At the WC level, Ru2WVO8 in Cmmm, #65 shows a formation energy from the elements of -1.85 eV atom⁻¹. At the DFT (PBE) level, Pb2ScTaS6 in C2/m, #12 shows a formation energy from the elements of -0.94 eV atom⁻¹. At the revPBE level, Cd2InN in Cmcm, #63 shows a formation energy from the elements of 0.36 eV atom⁻¹. At the DFT (PBE) level, GeSi5 in P3m1, #156 shows a formation energy from the elements of 0.01 eV atom⁻¹.